{"compound": "interstitial O2 molecule in a-InGaO with In:Ga = 1:1", "system": "at a site beside a void where it rests at charge 0 as a triplet O2 molecule, with O bonded to no metal, and O bonded to no metal", "method": "HSE06 (relaxed in HSE06)", "remark": "a learned potential made the glass; not checked against measurements, and a related check on crystals missed; one site in one model; includes a lasting rearrangement of the glass", "defect correlation energy U_eff [eV]": -0.76}
{"compound": "interstitial H near the interface of monoclinic HfO2(001) on amorphous SiO2", "system": "1.5 Å into the amorphous SiO2 from interface 1, bonded to 1 O at charge +1, bonded to 1 Hf + 1 Si at charge -1", "method": "r2SCAN meta-GGA", "remark": "one site in one model; the H stays a proton, with its electrons on the stack's own atoms; the same calculation in HSE06 missed its lab check", "effective correlation energy U for defect charge q = 0 [eV]": -2.41}
{"compound": "an N vacancy near the interface of Si3N4 on the polar faces of Al0.25Ga0.75N", "system": "3.3 Å into the Al0.25Ga0.75N from interface 2, the N face, (000-1), of Al0.25Ga0.75N against Si3N4, at a site bonded to 1 Al + 3 Ga", "method": "TASK", "remark": "one site in one model; the same calculation in HSE06 missed its lab check", "effective correlation energy U for defect charge q = +1 [eV]": 2.61, "effective correlation energy U for defect charge q = 0 [eV]": -0.49}
{"compound": "N occupying the oxygen site in underdense a-InGaZnO4 (ρ = 5.53 g cm⁻³)", "system": "at an O site originally bonded to Ga at 1.90 Å, In at 2.25 Å, In at 2.25 Å, In at 2.32 Å", "method": "r2SCAN meta-GGA", "remark": "a learned potential made the glass; not checked against measurements, and a related check on crystals missed; a single hole may be bound too weakly; one site in one model", "defect correlation energy U_eff [eV]": 0.20}
{"compound": "O-site N in amorphous Ga-Zn mixed oxide ([Ga]:[Zn] = 5:1)", "system": "at an O site originally bonded to Ga at 1.81 Å, Ga at 1.84 Å, Zn at 2.08 Å", "method": "HSE06 (relaxed in HSE06)", "remark": "a learned potential made the glass; not checked against measurements, and a related check on crystals missed; one site in one model", "defect correlation energy U_eff [eV]": 0.33}
{"compound": "C vacancy (V_C) near the interface of SiO2 with the polar basal faces of 4H-SiC", "system": "3.8 Å into the 4H-SiC from interface 1, the Si face, (0001), of 4H-SiC against SiO2, at a site bonded to 4 Si", "method": "HSE06 hybrid DFT", "remark": "one site in one model; this method missed its lab check", "effective correlation energy U for defect charge q = +1 [eV]": 0.20, "effective correlation energy U for defect charge q = 0 [eV]": 0.99, "effective correlation energy U for defect charge q = -1 [eV]": 0.04}
{"compound": "nitrogen vacancy near the interface of (0001)-oriented GaN with Al2O3", "system": "1.5 Å into the GaN from interface 1, the Ga face, (0001), of GaN against Al2O3, at a site bonded to 4 Ga", "method": "HSE06 hybrid DFT", "remark": "one site in one model; the defect moves or rebonds away from this site; includes a wider rearrangement of the stack; not converged with the cell's size; this method missed its lab check", "effective correlation energy U for defect charge q = +2 [eV]": -1.13}
{"compound": "N on O's site in amorphous In-Ga-Zn oxide (In:Ga:Zn = 2:1:1)", "system": "at an O site originally bonded to Ga at 1.87 Å, In at 2.05 Å, In at 2.14 Å", "method": "HSE06 hybrid DFT", "remark": "a learned potential made the glass; not checked against measurements, and a related check on crystals missed; a single hole may be bound too weakly; one site in one model", "defect correlation energy U_eff [eV]": 0.94}
{"compound": "oxygen interstitial near the heterointerface of an amorphous HfO2 film on amorphous In3GaZn2O8", "system": "1.8 Å into the amorphous In3GaZn2O8 from interface 1, bonded to 1 Hf + 1 In + 1 O at charge +2, bonded to 2 Hf + 1 Zn at charge -2", "method": "r2SCAN meta-GGA", "remark": "one site in one model; its depth differs with its charge; the same calculation in HSE06 missed its lab check", "effective correlation energy U for defect charge q = 0 [eV]": 1.30, "effective correlation energy U for defect charge q = -1 [eV]": -0.37}
{"compound": "interstitial hydrogen close to the interface between Al2O3 and Al0.25Ga0.75N(0001)", "system": "1.2 Å into the amorphous Al2O3 from interface 1, the Ga face, (0001), of Al0.25Ga0.75N against Al2O3, bonded to 1 O at charge +1, bonded to 1 Al at charge -1", "method": "TASK", "remark": "one site in one model; the H stays a proton, with its electrons on the stack's own atoms; its depth differs with its charge; the same calculation in HSE06 missed its lab check", "effective correlation energy U for defect charge q = 0 [eV]": -1.61}
{"compound": "hydrogen interstitial near the heterointerface of an amorphous Al2O3 film on amorphous InGa3Zn2O8", "system": "5.5 Å into the amorphous InGa3Zn2O8 from interface 2, bonded to 1 O at charge +1, bonded to 2 Ga at charge -1", "method": "r2SCAN meta-GGA", "remark": "one site in one model; the same calculation in HSE06 missed its lab check", "effective correlation energy U for defect charge q = 0 [eV]": -3.77}
{"compound": "interstitial H near the interface of amorphous Al2O3 on amorphous In3GaZn2O8", "system": "5.8 Å into the amorphous Al2O3 from interface 1, bonded to 1 O at charge +1, bonded to 2 Al at charge -1", "method": "r2SCAN meta-GGA", "remark": "one site in one model; its depth differs with its charge; the same calculation in HSE06 missed its lab check", "effective correlation energy U for defect charge q = 0 [eV]": -3.01}
{"compound": "O-site N in amorphous Ga-Zn mixed oxide ([Ga]:[Zn] = 1:5)", "system": "at an O site originally bonded to Ga at 1.80 Å, Zn at 1.89 Å, Zn at 1.98 Å", "method": "DD-PBE0", "remark": "a learned potential made the glass; not checked against measurements, and a related check on crystals missed; a single hole may be bound too weakly; one site in one model", "defect correlation energy U_eff [eV]": 1.36}
{"compound": "an O vacancy near the interface of amorphous SiO2 on amorphous InGaZnO4", "system": "0.1 Å into the amorphous SiO2 from interface 2, at a site bonded to 2 In + 1 Si", "method": "HSE06 hybrid DFT", "remark": "one site in one model; a nearby site is lower; a lower state of another sort isn't counted; this method missed its lab check", "effective correlation energy U for defect charge q = +1 [eV]": -1.26}
{"compound": "nitrogen-on-oxygen substitutional defect in amorphous indium-gallium-zinc oxide (In:Ga:Zn molar ratio of 3:2:1)", "system": "at an O site originally bonded to Zn at 2.01 Å, In at 2.04 Å, In at 2.10 Å", "method": "r2SCAN meta-GGA", "remark": "a learned potential made the glass; not checked against measurements, and a related check on crystals missed; a single hole may be bound too weakly; one site in one model", "defect correlation energy U_eff [eV]": -0.09}
{"compound": "oxygen interstitial (O_i) in amorphous In-Ga oxide with In:Ga = 1:5", "system": "at a site where it rests at charge 0 as a peroxide ion, with O bonded to Ga at 1.95 Å, Ga at 1.98 Å, and O bonded to Ga at 1.92 Å, In at 2.58 Å", "method": "HSE06 (relaxed in HSE06)", "remark": "a learned potential made the glass; not checked against measurements, and a related check on crystals missed; one site in one model", "defect correlation energy U_eff [eV]": -0.38}